SnO2 [P4_12_12], 6 GPa by GGA-PBE => enthalpy with the P6222 phase taken as zero -734.7 meV atom⁻¹
GeO2 [Fm-3m], 6 GPa by PET-OMAD-S (machine-learned potential) => enthalpy with the P6222 phase taken as zero 234.1 meV atom⁻¹
alpha-cristobalite-type CO2 [P4_12_12], 9 GPa by DFT-LDA => enthalpy with the P6222 phase taken as zero -282.9 meV atom⁻¹
SiO2 [P4_12_12], 5 GPa by r²SCAN (remark: doubtful: it includes the strain energy of another functional's geometry) => enthalpy with the P6222 phase taken as zero -17.89 meV atom⁻¹
Mg2Ni [C2/m], at 20 GPa by MACE-MPA-0 (machine-learned potential) => enthalpy with the P6222 phase taken as zero 416.3 meV atom⁻¹